DFT results

We ran PBEsol on HSE06 geometries on a Zr vacancy defect in baddeleyite (ZrO<sub>2</sub>) (charge -3, spin 1/2, about C1 symmetry, nucleus: Zr with 7 O at 2.04 to 2.29 Å, 2.06 Å from the atom with the most spin) (remark: this charge is never the stable one; the isotropic part lacks core polarization) and found that its axial hyperfine parameter b of ⁹¹Zr (defined by A∥ = a + 2b) is -1.89 MHz.